DFT results

InGaTe2 (P-3m1), sheet, 2 layers
functional: HSE06+D3
cleavage energy Ecl: 0.18 J m-2

Se4SnV (#2)
functional: rVV10
remark: doubtful: it relaxed to a cell whose proportions differ from the given one's by over 8%
theoretical bandgap energy: 0.00 eV

CuLaNiY (#38)
functional: GGA-PBEsol
mean atomic volume: 21.4 Å^3/atom

F6TaZn (#71)
functional: r²SCAN
mean atomic volume: 16.0 Å^3/atom

TaWMo (I4mm), (110) surface, 13.5 Å film
functional: r²SCAN+SOC
E_surf: 3.18 J m-2

GeNiO3 (#148)
functional: rigid-ion Morse (force field)
mean atomic volume: 9.8 Å^3/atom

IrNiScY (#216), neutral nickel antisite on the iridium site, 32-site supercell, all Δμ = 0 relative to the elemental phases
functional: GAM
remark: doubtful: it includes the strain energy of another functional's geometry
formation energy: 0.78 eV

GeRu2Si(100) (#4), 9.5 Å thin film
functional: optB88-vdW
electron work function: 4.85 eV